Simulation summary

SrTcO3 [I4/mcm] was studied in HSE, where its computed minimum vertical gap between the valence and conduction bands equals 2.52 eV. Within r²SCAN+rVV10, hexagonal barium titanium borate (BaTi(BO3)2) [P6_3/m, no. 176] is found to have an elastic shear modulus of 30 GPa and a Young's modulus (Y) of 83 GPa.